DFT results

r2SCAN+rVV10 run on rock-salt CoO in Fm-3m finished: density = 6.64 g/cm³, cohesive energy E_c = 5.03 eV per atom [measured: density = 6470 kg/m³ (cubic, 298 K), cohesive energy = 911.8 kJ/mol (298.15 K, atomisation enthalpy at 298 K)]
PBEsol run on trigonal NdLi₂Te₂ in P3̄m1 finished: density = 5.36 g/cm³, density of states at the Fermi energy = 0.29 per eV per atom
r2SCAN+rVV10 run on hexagonal BiAgYb in P6₃mc finished: density = 10.66 g/cm³, E_hull (compound itself excluded from the hull) = 16 meV atom⁻¹, cohesive energy E_c = 3.26 eV per atom, density of states at the Fermi energy = 0.18 per eV per atom
r2SCAN run on hexagonal Ni₂Ag₃O₄ in P6₃/mmc finished: density = 8.03 g/cm³, E_hull (compound itself excluded from the hull) = 23 meV atom⁻¹, cohesive energy E_c = 3.95 eV per atom, density of states at the Fermi energy = 0.43 per eV per atom